Crystal  Symmetry  Functional  Result
CaIrIn2Al2  Pmma  r2SCAN meta-GGA  unscreened free-carrier plasma energy ħω_p 3.67 eV; lowest unscreened intraband plasma energy over electric-field directions 2.97 eV; first (lowest) plasmon energy 13.82 eV; absorptance averaged over the solar spectrum in the opaque limit 47 %; T_vis of a 10 nm film 15 %; spectral width of the hyperbolic regime 0.00 eV
LaTaIr  P4/nmm, No. 129  r2SCAN meta-GGA  unscreened free-carrier plasma energy ħω_p 4.20 eV; lowest unscreened intraband plasma energy over electric-field directions 3.85 eV; first (lowest) plasmon energy 13.34 eV; absorptance averaged over the solar spectrum in the opaque limit 48 %; T_vis of a 10 nm film 27 %; spectral width of the hyperbolic regime 0.00 eV
CaRh₂Al₉  P6/mmm, No. 191  r2SCAN meta-GGA  unscreened free-carrier plasma energy ħω_p 3.65 eV; lowest unscreened intraband plasma energy over electric-field directions 3.36 eV; first (lowest) plasmon energy 15.80 eV; absorptance averaged over the solar spectrum in the opaque limit 44 %; T_vis of a 10 nm film 12 %; spectral width of the hyperbolic regime 0.00 eV
Zr₄Ga₂Al₉Si  Pmmm, No. 47  r2SCAN meta-GGA  unscreened free-carrier plasma energy ħω_p 4.31 eV; lowest unscreened intraband plasma energy over electric-field directions 2.84 eV; first (lowest) plasmon energy 16.26 eV; absorptance averaged over the solar spectrum in the opaque limit 42 %; T_vis of a 10 nm film 15 %; spectral width of the hyperbolic regime 0.00 eV
V₃Rh₂  I4/mmm, No. 139  r2SCAN meta-GGA  unscreened free-carrier plasma energy ħω_p 4.32 eV; lowest unscreened intraband plasma energy over electric-field directions 3.23 eV; first (lowest) plasmon energy 11.41 eV; plasmonic figure of merit −ε′/ε″ at 633 nm 0.13; absorptance averaged over the solar spectrum in the opaque limit 34 %; T_vis of a 10 nm film 12 %
rock-salt HgTe  Fm-3m  r2SCAN+rVV10  unscreened free-carrier plasma energy ħω_p 6.38 eV; first (lowest) plasmon energy 1.37 eV; optical transparency window width ΔE above the plasmon 0.00 eV; absorptance averaged over the solar spectrum in the opaque limit 38 %; T_vis of a 10 nm film 11 %; interband ε_2 averaged over 800–2500 nm 2.2
NiZn₂Al  Pmmn, No. 59  r2SCAN meta-GGA  unscreened free-carrier plasma energy ħω_p 6.37 eV; lowest unscreened intraband plasma energy over electric-field directions 5.26 eV; first (lowest) plasmon energy 15.34 eV; absorptance averaged over the solar spectrum in the opaque limit 38 %; T_vis of a 10 nm film 16 %; spectral width of the hyperbolic regime 0.00 eV
MgIr2Al  Fm-3m  r2SCAN meta-GGA  unscreened free-carrier plasma energy ħω_p 7.33 eV; first (lowest) plasmon energy 19.79 eV; absorptance averaged over the solar spectrum in the opaque limit 36 %; T_vis of a 10 nm film 33 %; interband ε_2 averaged over 800–2500 nm 5.1
La₆BiP₂Se₃  C2/m, No. 12  r2SCAN+rVV10  unscreened free-carrier plasma energy ħω_p 3.13 eV; lowest unscreened intraband plasma energy over electric-field directions 2.56 eV; first (lowest) plasmon energy 1.41 eV; optical transparency window width ΔE above the plasmon 0.00 eV; absorptance averaged over the solar spectrum in the opaque limit 62 %; T_vis of a 10 nm film 60 %
B1 LuS  -  r2SCAN meta-GGA  unscreened free-carrier plasma energy ħω_p 7.40 eV; first (lowest) plasmon energy 3.22 eV; optical transparency window width ΔE above the plasmon 0.00 eV; plasmonic figure of merit −ε′/ε″ at 633 nm 4.2; absorptance averaged over the solar spectrum in the opaque limit 19 %; T_vis of a 10 nm film 72 %
Mg₅Pd₄In  P4/mmm, No. 123  r2SCAN meta-GGA  unscreened free-carrier plasma energy ħω_p 6.40 eV; first (lowest) plasmon energy 7.85 eV; plasmonic figure of merit −ε′/ε″ at 633 nm 1.1; absorptance averaged over the solar spectrum in the opaque limit 23 %; T_vis of a 10 nm film 31 %; spectral width of the hyperbolic regime 0.00 eV
Ta₂Ru₅CuB₂  P4/mbm, No. 127  r2SCAN meta-GGA  unscreened free-carrier plasma energy ħω_p 3.37 eV; lowest unscreened intraband plasma energy over electric-field directions 2.62 eV; absorptance averaged over the solar spectrum in the opaque limit 44 %; T_vis of a 10 nm film 15 %; spectral width of the hyperbolic regime 0.00 eV; interband ε_2 averaged over 800–2500 nm 29